Calculations on ScZn4Al (space group C2/m) with r2SCAN meta-GGA yield a first-neighbor distance r(Zn–Zn) of 2.50 Å, a distance between the nearest zinc and aluminum atoms of 2.72 Å and a distance between the nearest scandium and zinc atoms of 2.87 Å. With r2SCAN+U, we obtain for Rb4Mg3MnF12 (space group Im-3m) a distance between the nearest magnesium and fluorine atoms of 1.98 Å, a distance between the nearest manganese and fluorine atoms of 2.12 Å and a distance between the nearest rubidium and fluorine atoms of 2.90 Å. With r2SCAN meta-GGA, we obtain for La4PtIn (space group F-43m) a distance between the nearest lanthanum and platinum atoms of 3.00 Å, a first-neighbor distance r(In–In) of 3.24 Å and a distance between the nearest lanthanum and indium atoms of 3.49 Å. With r2SCAN meta-GGA, we obtain for L12 ScAl3 a distance between the nearest scandium and aluminum atoms of 2.89 Å. Calculations on K2RaU2O7 (space group I4/mmm) with r2SCAN+U yield a distance between the nearest uranium and oxygen atoms of 1.97 Å, a distance between the nearest potassium and oxygen atoms of 2.63 Å and a distance between the nearest radium and oxygen atoms of 3.00 Å. With r2SCAN meta-GGA, we obtain for BaCoAl6 (space group P4/mmm) a distance between the nearest cobalt and aluminum atoms of 2.51 Å, a first-neighbor distance r(Al–Al) of 2.60 Å and a distance between the nearest barium and aluminum atoms of 3.31 Å. With r2SCAN meta-GGA, we obtain for Ag5Au12Ga2 (space group C2/m) a distance between the nearest gold and gallium atoms of 2.58 Å and a distance between the nearest silver and gold atoms of 2.80 Å. With r2SCAN meta-GGA, we obtain for K3CeF8 (space group Pm-3m) a distance between the nearest cerium and fluorine atoms of 2.27 Å and a distance between the nearest potassium and fluorine atoms of 2.69 Å. Calculations on CsRbKBi (space group F-43m) with r2SCAN+rVV10 yield a distance between the nearest cesium and potassium atoms of 3.82 Å, a distance between the nearest cesium and rubidium atoms of 3.82 Å and a distance between the nearest rubidium and bismuth atoms of 3.82 Å. Calculations on Cs5K3I8 (space group R-3m) with r2SCAN+rVV10 yield a distance between the nearest potassium and iodine atoms of 3.58 Å and a distance between the nearest cesium and iodine atoms of 3.72 Å. Calculations on MgHf6In (space group P4/mmm) with r2SCAN meta-GGA yield a first-neighbor distance r(Hf–Hf) of 3.12 Å, a distance between the nearest hafnium and indium atoms of 3.12 Å and a distance between the nearest magnesium and hafnium atoms of 3.12 Å. Calculations on C15H13NiS4 (space group P-1) with r2SCAN+rVV10 yield a distance between the nearest carbon and hydrogen atoms of 1.08 Å, a first-neighbor distance r(C–C) of 1.37 Å, a distance between the nearest carbon and sulfur atoms of 1.73 Å and a distance between the nearest nickel and carbon atoms of 2.08 Å. Calculations on KNa2IrBr6 (space group R3) with r2SCAN+rVV10 yield a distance between the nearest iridium and bromine atoms of 2.49 Å, a distance between the nearest sodium and bromine atoms of 2.86 Å and a distance between the nearest potassium and bromine atoms of 3.11 Å. With r2SCAN+U, we obtain for Cu2CrO4 (space group I41/amd) a distance between the nearest chromium and oxygen atoms of 1.77 Å and a distance between the nearest copper and oxygen atoms of 1.96 Å. With r2SCAN meta-GGA, we obtain for Hf3TiC4 (space group Cmmm) a distance between the nearest titanium and carbon atoms of 2.25 Å and a distance between the nearest hafnium and carbon atoms of 2.28 Å. Calculations on LiPaUSe4 (space group Imma) with r2SCAN+rVV10 yield a distance between the nearest lithium and selenium atoms of 2.62 Å, a distance between the nearest protactinium and selenium atoms of 2.85 Å and a distance between the nearest uranium and selenium atoms of 2.92 Å. With r2SCAN meta-GGA, we obtain for Ti5Mn4Co (space group P4/mmm) a distance between the nearest titanium and manganese atoms of 2.57 Å and a distance between the nearest titanium and cobalt atoms of 2.60 Å. With r2SCAN meta-GGA, we obtain for BaSrIn4 (space group Imm2) a first-neighbor distance r(In–In) of 2.97 Å, a distance between the nearest strontium and indium atoms of 3.48 Å and a distance between the nearest barium and indium atoms of 3.53 Å. Calculations on YRh2Zn4 (space group P4_2/mnm) with r2SCAN meta-GGA yield a distance between the nearest rhodium and zinc atoms of 2.53 Å and a distance between the nearest yttrium and rhodium atoms of 3.00 Å. With r2SCAN meta-GGA, we obtain for Ca2HfH8 (space group Imm2) a distance between the nearest hafnium and hydrogen atoms of 1.89 Å and a distance between the nearest calcium and hydrogen atoms of 2.23 Å. With r2SCAN meta-GGA, we obtain for Ti8In2C3N3 (space group P-3m1) a distance between the nearest titanium and carbon atoms of 2.05 Å, a distance between the nearest titanium and nitrogen atoms of 2.07 Å and a distance between the nearest titanium and indium atoms of 2.98 Å. With r2SCAN+rVV10, we obtain for Y2GeSe (space group R-3m) a distance between the nearest yttrium and germanium atoms of 2.86 Å and a distance between the nearest yttrium and selenium atoms of 2.97 Å. Calculations on CaAu2Zn10 (space group Fmmm) with r2SCAN meta-GGA yield a first-neighbor distance r(Zn–Zn) of 2.54 Å, a distance between the nearest gold and zinc atoms of 2.65 Å and a distance between the nearest calcium and zinc atoms of 3.16 Å. With r2SCAN+U+rVV10, we obtain for FrVBr3 (space group P6_3/mmc) a distance between the nearest vanadium and bromine atoms of 2.65 Å and a distance between the nearest francium and bromine atoms of 3.81 Å.